Simulation summary

r2SCAN gives Sr<sub>3</sub>Ag<sub>4</sub>Ge<sub>2</sub> (space group No. 12) a principal component of the electric field gradient at the germanium site of -4.96 ×10²¹ V/m², a η of the EFG at Ge of 0.64, a Ge quadrupolar coupling constant C<sub>Q</sub> (absolute value) of 23.5 MHz and a highest Ge NQR frequency of 3.79 MHz.

r2SCAN predicts that HfZn<sub>4</sub> (space group No. 74) has a principal component of the electric field gradient at the hafnium site of -12.2 ×10²¹ V/m², a η of the EFG at Hf of 0.05, a Hf quadrupolar coupling constant C<sub>Q</sub> (absolute value) of 998 MHz and a highest Hf NQR frequency of 214 MHz.

r2SCAN predicts that CuCrGeS<sub>4</sub> (space group No. 74) has a principal component of the electric field gradient at the copper site of -1.00 ×10²¹ V/m², a η of the EFG at Cu of 0.80, a Cu quadrupolar coupling constant C<sub>Q</sub> (absolute value) of 5.31 MHz, a highest Cu NQR frequency of 2.92 MHz, a principal component of the electric field gradient at the chromium site of -0.68 ×10²¹ V/m² and a η of the EFG at Cr of 0.26.

r2SCAN gives Hf<sub>4</sub>Zr<sub>2</sub>In<sub>3</sub>C<sub>3</sub> (space group No. 15) a principal component of the electric field gradient at the zirconium site of 4.75 ×10²¹ V/m², a η of the EFG at Zr of 0.03, a Zr quadrupolar coupling constant C<sub>Q</sub> (absolute value) of 20.2 MHz and a highest Zr NQR frequency of 6.07 MHz.

r2SCAN predicts that Ca8MgPt2 (space group C2/m) has a principal component of the electric field gradient at the magnesium site of -0.73 ×10²¹ V/m², a η of the EFG at Mg of 0.24, a Mg quadrupolar coupling constant C<sub>Q</sub> (absolute value) of 3.53 MHz and a highest Mg NQR frequency of 1.05 MHz.

r2SCAN predicts that NiInCr4S8 (space group F-43m) has a principal component of the electric field gradient at the nickel site of -16.8 ×10²¹ V/m², a η of the EFG at Ni of 0.00, a Ni quadrupolar coupling constant C<sub>Q</sub> (absolute value) of 65.9 MHz, a highest Ni NQR frequency of 32.9 MHz, a principal component of the electric field gradient at the indium site of 2.32 ×10²¹ V/m² and a η of the EFG at In of 0.00.

r2SCAN gives Li<sub>3</sub>Pd<sub>4</sub>Ge (space group No. 139) a principal component of the electric field gradient at the palladium site of -1.76 ×10²¹ V/m², a η of the EFG at Pd of 0.02, a Pd quadrupolar coupling constant C<sub>Q</sub> (absolute value) of 28.1 MHz, a highest Pd NQR frequency of 8.44 MHz, a principal component of the electric field gradient at the germanium site of 1.36 ×10²¹ V/m² and a η of the EFG at Ge of 0.00.

r2SCAN+U predicts that LaCuNb<sub>2</sub>O<sub>7</sub>Cl (space group No. 55) has a principal component of the electric field gradient at the lanthanum site of 7.80 ×10²¹ V/m², a η of the EFG at La of 0.91, a La quadrupolar coupling constant C<sub>Q</sub> (absolute value) of 38.8 MHz, a highest La NQR frequency of 7.58 MHz, a principal component of the electric field gradient at the copper site of -10.3 ×10²¹ V/m² and a η of the EFG at Cu of 0.09.

r2SCAN+rVV10 gives C<sub>10</sub>H<sub>7</sub>F<sub>2</sub>N<sub>3</sub>O (space group No. 2) a principal component of the electric field gradient at the oxygen site of -17.4 ×10²¹ V/m², a η of the EFG at O of 0.21, an O quadrupolar coupling constant C<sub>Q</sub> (absolute value) of 10.8 MHz and a highest O NQR frequency of 3.21 MHz.

r2SCAN predicts that SrPt<sub>2</sub>GeSb (space group No. 11) has a principal component of the electric field gradient at the strontium site of -2.09 ×10²¹ V/m², a η of the EFG at Sr of 0.61, a Sr quadrupolar coupling constant C<sub>Q</sub> (absolute value) of 15.4 MHz, a highest Sr NQR frequency of 2.49 MHz, a principal component of the electric field gradient at the germanium site of -6.03 ×10²¹ V/m² and a η of the EFG at Ge of 0.29.

r2SCAN+rVV10 gives CsTlI4 (cesium thallium iodide) (space group P2_1/c) a principal component of the electric field gradient at the cesium site of -2.05 ×10²¹ V/m², a η of the EFG at Cs of 0.63, a Cs quadrupolar coupling constant C<sub>Q</sub> (absolute value) of 0.170 MHz, a highest Cs NQR frequency of 0.035 MHz, a principal component of the electric field gradient at the thallium site of -7.46 ×10²¹ V/m² and a η of the EFG at Tl of 0.51.

r2SCAN predicts that ZnAlF<sub>5</sub> (space group No. 71) has a principal component of the electric field gradient at the zinc site of -8.17 ×10²¹ V/m², a η of the EFG at Zn of 0.76, a Zn quadrupolar coupling constant C<sub>Q</sub> (absolute value) of 24.1 MHz, a highest Zn NQR frequency of 6.63 MHz, a principal component of the electric field gradient at the aluminum site of 0.33 ×10²¹ V/m² and a η of the EFG at Al of 0.68.